oxidative reaction of CH3C(O)OOH with the Si–Si linkage of the silicon model cluster Si(OH)3–SiH2OH in aqueous medium, stepwise oxidation mechanism, 3 additional explicit waters, etchant concentration 1 mol/L | ωB97M-V/SMD//B3LYP-D4 (remark: this method missed its lab check) | Eel(reactant complex) − Eel(separated reactants): -54.3 kJ mol⁻¹ | relative electronic energy of TS1 (Si–O bond forming, separated reactants = 0): 17.5 kJ mol⁻¹ | bond-intact intermediate electronic energy relative to separated reactants: -18.5 kJ mol⁻¹ | electronic energy of the second transition state relative to the separated reactants (Si-O forms, Si-Si breaks and O-O breaks): 0.3 kJ/mol | Eel(product complex) − Eel(separated reactants): -654.1 kJ mol⁻¹
aqueous Ge–Si oxidation reaction between H2O2 and the GeH2(SiH3)–SiH3 molecular cluster model of SiGe, stepwise oxidation mechanism, 4 additional explicit waters, etchant concentration 1 mol/L | ωB97M-V/SMD//B3LYP-D4 (remark: this method missed its lab check) | Eel(reactant complex) − Eel(separated reactants): -21.4 kJ mol⁻¹ | bond-intact intermediate electronic energy relative to separated reactants: 48.5 kJ mol⁻¹ | electronic energy of the second transition state relative to the separated reactants (Ge-O forms, Ge-Si breaks, O-O breaks and H transfer): 68.5 kJ/mol | Eel(product complex) − Eel(separated reactants): -451.0 kJ mol⁻¹
Si–N bond cleavage by aqueous OH⁻ in the silicon nitride cluster model Si(OH)3-NHSi(NH2)3, explicit solvation by 3 further H2O, 1 mol dm⁻³ etchant, by an associative mechanism | ωB97M-V/SMD//B3LYP-D4 (remark: this method missed its lab check) | Eel(reactant complex) − Eel(separated reactants): -82.4 kJ mol⁻¹ | relative electronic energy of TS1 (Si–O bond forming, separated reactants = 0): -42.5 kJ mol⁻¹ | ΔE_elec of the first intermediate (adduct) vs. separated reactants: -71.1 kJ mol⁻¹ | electronic energy of the second saddle point (H transfer) relative to the separated-reactant asymptote: -23.5 kJ mol⁻¹ | electronic energy of the second intermediate (adduct) relative to the isolated reactants: -51.2 kJ mol⁻¹ | relative electronic energy of TS3 (Si–N scission with H transfer, separated reactants = 0): -43.8 kJ mol⁻¹
aqueous Nb–N bond cleavage by H2O2 (O–O bond intact) in the NbO(OH)2-NHNbO(OH)2 cluster model of an oxidized niobium nitride surface, microsolvated by 3 extra waters, 1 mol/L etchant, metal binds the entering ligand first | ωB97M-V/SMD//B3LYP-D4 (remark: this method missed its lab check; includes the metal's uptake of water; the metal may hold too few waters; forms with a further bridge, which can be much lower, were left out) | Eel(reactant complex) − Eel(separated reactants): -147.4 kJ mol⁻¹ | ΔE_elec of Int1 (incoming non-aqua ligand coordinated to the metal, bond not yet cleaved) relative to infinitely separated reactants: -155.5 kJ mol⁻¹ | electronic energy of the second saddle point (H transfer) relative to the separated-reactant asymptote: -142.4 kJ mol⁻¹ | Eel(INT2) − Eel(separated reactants) with the bond intact and a new non-H2O ligand on the metal: -159.2 kJ mol⁻¹ | relative electronic energy of TS3 (Nb–N scission with H transfer, separated reactants = 0): -134.3 kJ mol⁻¹